When Hg4MgSe5 (R3m, #160) (at the lattice parameters of MgCd4Se5) is calculated with PET-MAD-S 1.6 (machine-learned potential), the lowest optical phonon at the zone centre (negative if imaginary) is 16.64 cm⁻¹.
We ran GFN1-xTB (tight binding) on Pb3HgSe3Te (R3m, #160) and found that its lowest optical phonon at the zone centre (negative if imaginary) is 44.76 cm⁻¹.